First-principles data

According to LAK on r2SCAN geometries, an O atom (bonded to 2 In and 1 Ga; 2.53 Å from the defect) at interstitial H (charge -1; as a hydroxyl; nearest metals Ga at 2.3 Å, Ga at 2.5 Å, In at 2.7 Å, In at 2.9 Å and Ga at 2.9 Å) in amorphous InGaZnO4 (cooled at 3 K/ps) (remark: such values missed their lab check; a learned potential made the glass; it may ionize in a larger cell; metals trap two of the electrons, and in HSE06 such forms are almost never as stable as charge +1; includes a lasting rearrangement of the glass) has a quadrupole coupling C_Q of ¹⁷O of 4.72 MHz.